We ran PBEsol on a neutral C vacancy (V<sub>C</sub>) (site 2 of 2) in HfNb<sub>2</sub>Ti<sub>3</sub>C<sub>6</sub> in C2/m (36-atom supercell) and found that its density of states within about 0.4 eV of the Fermi level is 0.263 states/eV per atom. When tetragonal Bi2 Sr1 Zn1 in I4/mmm is calculated with HSE03 (remark: doubtful), the density of states within about 0.4 eV of the Fermi level is 0.155 states/eV per atom. We ran PBEsol on Sc4O in C2/c and found that its density of states within about 0.4 eV of the Fermi level is 1.364 states/eV per atom. We ran PBEsol on Ge at the P position (Ge<sub>P</sub>) (site 3 of 3) in In<sub>6</sub>N<sub>2</sub>P<sub>3</sub>Sb in Pm (1-in-6 replacement) and found that its density of states within about 0.4 eV of the Fermi level is 0.155 states/eV per atom. We ran r²SCAN on neutral antisite Pt on the Si sublattice (Pt<sub>Si</sub>) (site 2 of 3) in La<sub>2</sub>ScPt<sub>3</sub>Si<sub>4</sub> in P-4m2 (30-atom supercell) and found that its density of states within about 0.4 eV of the Fermi level is 0.466 states/eV per atom. When AlB2-type ScB<sub>2</sub> is calculated with optB88-vdW, the density of states within about 0.4 eV of the Fermi level is 0.290 states/eV per atom. When Sc<sub>3</sub>CoIn<sub>3</sub>Ge<sub>2</sub> in P31m is calculated with HSE06, the density of states within about 0.4 eV of the Fermi level is 0.288 states/eV per atom. When La substituting for Sr in SrHgSn in Cmc21 (1 in 8) is calculated with optB88-vdW, the density of states within about 0.4 eV of the Fermi level is 0.389 states/eV per atom. When a neutral Rh vacancy (V<sub>Rh</sub>) in Zr<sub>3</sub>IrRh<sub>2</sub>Zn<sub>3</sub> in P31m (27-atom supercell) is calculated with HSE06, the density of states within about 0.4 eV of the Fermi level is 0.585 states/eV per atom. We ran WC on a neutral Al vacancy (V<sub>Al</sub>) (4-fold site) in Sr<sub>2</sub>AuZn<sub>4</sub>Al<sub>3</sub> in P-4m2 (40-atom supercell) and found that its density of states within about 0.4 eV of the Fermi level is 0.452 states/eV per atom. When a neutral Fe vacancy (V<sub>Fe</sub>) (12-fold site) in ZrFe<sub>6</sub>P<sub>4</sub> in P-6m2 (33-atom supercell) is calculated with r²SCAN, the density of states within about 0.4 eV of the Fermi level is 0.651 states/eV per atom. We ran PBEsol on S at the P position (S<sub>P</sub>) in Y<sub>8</sub>GeP<sub>3</sub>Se<sub>4</sub> in R-3m (1-in-6 replacement) and found that its density of states within about 0.4 eV of the Fermi level is 0.315 states/eV per atom. When LaLuNi2Sn in Cmmm is calculated with PBEsol, the density of states within about 0.4 eV of the Fermi level is 0.645 states/eV per atom and the energy of mixing from La2Ni2Sn and Lu2Ni2Sn in the P4/mbm structure is 26.15 meV/atom. We ran HSE06 on a neutral Pd vacancy in ScPdGa in P-6m2 (36-atom cell) and found that its density of states within about 0.4 eV of the Fermi level is 0.424 states/eV per atom. When Sr3MgP in Pm-3m is calculated with PBEsol, the density of states within about 0.4 eV of the Fermi level is 0.906 states/eV per atom. When Au at the Ag position (Au<sub>Ag</sub>) (next to 7 Ag and 6 Cu) in Ag<sub>5</sub>Cu<sub>3</sub> in Pmm2 (1-in-20 replacement) is calculated with r²SCAN, the density of states within about 0.4 eV of the Fermi level is 0.270 states/eV per atom. When C14 Be<sub>2</sub>W is calculated with rMGGAC, the density of states within about 0.4 eV of the Fermi level is 0.199 states/eV per atom. When Sb substituting for Pd (10-fold site) in Pd3S in Cmcm (2.08% Sb) is calculated with r²SCAN (remark: doubtful: the average over energy may be far from the value at the Fermi level itself, and can even change the other way), the density of states within about 0.4 eV of the Fermi level is 0.499 states/eV per atom. When Hg at the Al position (Hg<sub>Al</sub>) (next to 3 Al and 8 Cu) in η2-AlCu in C2/m (x_Hg = 10%) is calculated with PBEsol, the density of states within about 0.4 eV of the Fermi level is 0.226 states/eV per atom. We ran r²SCAN+SOC on BaIrRh<sub>2</sub>In<sub>4</sub> in C2/m and found that its density of states within about 0.4 eV of the Fermi level is 0.532 states/eV per atom. When Mn at the Fe position (Mn<sub>Fe</sub>) in Fe<sub>3</sub>Te<sub>8</sub> in R-3 (1-in-9 replacement) is calculated with PBEsol, the density of states within about 0.4 eV of the Fermi level is 0.734 states/eV per atom, the net spin moment of the cell is 6.138 μB and the largest spin moment on one atom is 2.487 μB. When Ir at the Rh position (Ir<sub>Rh</sub>) (12-fold site) in Rh<sub>3</sub>CuGa<sub>4</sub> in C2/m (1-in-12 replacement) is calculated with PBEsol, the density of states within about 0.4 eV of the Fermi level is 0.315 states/eV per atom. We ran HSE06 on Sr<sub>2</sub>CoO<sub>2</sub>Cl<sub>2</sub> in I4/mmm and found that its density of states within about 0.4 eV of the Fermi level is 0.000 states/eV per atom and its largest spin moment on one atom is 2.643 μB. When neutral antisite Hf on the Ta sublattice (Hf<sub>Ta</sub>) (site 2 of 3) in HfTa<sub>5</sub>C<sub>6</sub> in P4/mmm (48-atom supercell) is calculated with r²SCAN, the density of states within about 0.4 eV of the Fermi level is 0.278 states/eV per atom. When a neutral Y vacancy (V<sub>Y</sub>) in YRhInGa<sub>4</sub> in P4/mmm (28-atom supercell) is calculated with HSE06, the density of states within about 0.4 eV of the Fermi level is 0.279 states/eV per atom. When Pd<sub>2</sub>NiTe<sub>4</sub> in C2/m is calculated with r²SCAN, the density of states within about 0.4 eV of the Fermi level is 0.554 states/eV per atom. When Si substituting for Ge in Cr3Ge in Pm-3n (1 in 8) is calculated with rSCAN, the density of states within about 0.4 eV of the Fermi level is 0.721 states/eV per atom. When neutral interstitial Hf (Hf<sub>i</sub>) in Hf<sub>2</sub>Ta<sub>2</sub>C<sub>3</sub> in P-1 (35-atom supercell) is calculated with r²SCAN, the density of states within about 0.4 eV of the Fermi level is 0.300 states/eV per atom. When Cu substituting for Cr in CrPt6In in P4/mmm (1 in 4) is calculated with BEEF-vdW, the density of states within about 0.4 eV of the Fermi level is 0.924 states/eV per atom, the spin polarisation near the Fermi level is 29.08 % and the largest spin moment on one atom is 2.628 μB. We ran r²SCAN on Ir at the Al position (Ir<sub>Al</sub>) in B2 NiAl in Pm-3m (1-in-16 replacement) and found that its density of states within about 0.4 eV of the Fermi level is 0.430 states/eV per atom. When VTa<sub>2</sub>NbC<sub>4</sub> in R3m is calculated with r²SCAN+SOC, the density of states within about 0.4 eV of the Fermi level is 0.388 states/eV per atom. We ran MS1 on TiMo<sub>3</sub>S<sub>6</sub>Te<sub>2</sub> in P1 and found that its density of states within about 0.4 eV of the Fermi level is 0.353 states/eV per atom.